## monoclinic (P21/c) Hf0.5Zr0.5O2 with Ce on 6.25% of the cation sites, stress-free, one quasi-random Hf15Zr15Ce2O64 cell
DFT-LDA results
remark: not checked against measurements
mean optical permittivity: 5.29